[HSE] BaMgTeSe [Pm] (remark: doubtful: it includes the strain energy of another functional's geometry): mixing energy relative to BaMgTe2 and BaMgSe2 in the R3m structure = 28.57 meV per atom